- HfZrCS (P63mc): r2SCAN (remark: metallic, and in good metals electrons carry most of the heat) electronic thermal conductivity LσT at 300 K (Wiedemann–Franz) 49 W/m·K, Pugh's ratio B/G 1.41, longitudinal elastic wave velocity (v_l) 6.35 km/s, transverse sound velocity 3.84 km/s, average elastic wave velocity v_m 4.24 km/s, θ_D 510 K, glass limit of κ_lat 1.3 W/m·K
- Heusler SnTiCo2 (#225): r2SCAN (remark: metallic, and in good metals electrons carry most of the heat) Wiedemann–Franz estimate of the electron thermal conductivity in PBEsol at 300 K 20 W/m·K, Pugh's ratio B/G 1.88, longitudinal elastic wave velocity (v_l) 5.89 km/s, transverse sound velocity 3.28 km/s, average elastic wave velocity v_m 3.66 km/s, θ_D 453 K, glass limit of κ_lat 1.2 W/m·K
- AgPtCa2 (#11): r2SCAN (remark: metallic, and in good metals electrons carry most of the heat) electronic thermal conductivity LσT at 300 K (Wiedemann–Franz) 67 W/m·K, Pugh's ratio B/G 2.27, longitudinal elastic wave velocity (v_l) 3.59 km/s, transverse sound velocity 1.89 km/s, average elastic wave velocity v_m 2.12 km/s, θ_D 217 K, glass limit of κ_lat 0.49 W/m·K
- Mo3V2Nb4 (#164): r2SCAN (remark: metallic, and in good metals electrons carry most of the heat) electronic thermal conductivity LσT at 300 K (Wiedemann–Franz) 44 W/m·K, Pugh's ratio B/G 3.03, longitudinal elastic wave velocity (v_l) 5.59 km/s, transverse sound velocity 2.68 km/s, average elastic wave velocity v_m 3.01 km/s, θ_D 354 K, glass limit of κ_lat 0.95 W/m·K
- Zn2LaSrSi2 (#164): r2SCAN (remark: metallic, and in good metals electrons carry most of the heat) electronic thermal conductivity LσT at 300 K (Wiedemann–Franz) 9.7 W/m·K, Pugh's ratio B/G 1.32, longitudinal elastic wave velocity (v_l) 5.19 km/s, transverse sound velocity 3.19 km/s, average elastic wave velocity v_m 3.52 km/s, θ_D 367 K, glass limit of κ_lat 0.79 W/m·K
- Y8Si11 (#44): r2SCAN (remark: metallic, and in good metals electrons carry most of the heat) electronic thermal conductivity LσT at 300 K (Wiedemann–Franz) 13 W/m·K, Pugh's ratio B/G 1.36, longitudinal elastic wave velocity (v_l) 6.44 km/s, transverse sound velocity 3.93 km/s, average elastic wave velocity v_m 4.34 km/s, θ_D 472 K, glass limit of κ_lat 1.1 W/m·K
- CuSmSb2 (#129): r2SCAN (remark: metallic, and in good metals electrons carry most of the heat) electronic thermal conductivity LσT at 300 K (Wiedemann–Franz) 34 W/m·K, Pugh's ratio B/G 2.36, longitudinal elastic wave velocity (v_l) 3.82 km/s, transverse sound velocity 1.99 km/s, average elastic wave velocity v_m 2.22 km/s, θ_D 231 K, glass limit of κ_lat 0.53 W/m·K
- IrCo3 (#44): r2SCAN (remark: metallic, and in good metals electrons carry most of the heat) Wiedemann–Franz estimate of the electron thermal conductivity in PBEsol at 300 K 43 W/m·K, Pugh's ratio B/G 2.36, longitudinal elastic wave velocity (v_l) 5.34 km/s, transverse sound velocity 2.78 km/s, average elastic wave velocity v_m 3.11 km/s, θ_D 407 K, glass limit of κ_lat 1.2 W/m·K